Crystal & Symmetry & Case & Theory & Bulk modulus [GPa] \\
\hline
Ti$_{3}$NbAl$_{2}$C$_{2}$ & P$\bar{3}$m1 & P$\bar{3}$m1 configuration, 17% heteroatomic pairs & SevenNet-l3i5 (machine-learned potential) & 145 \\